Simulation summary

- ordered YSc2Al0.5In1.5N5 (space group C2): LDA (remark: doubtful: it includes the strain energy of another functional's geometry) energy of mixing from YSc2In2N5 and YSc2Al2N5 in the C2/m structure 12.69 meV/atom